orthorhombic Zr$_2$Zn$_3$Al (Pmm2, no. 25) was studied in r2SCAN+rVV10, where its B$_0$ equals 119 GPa.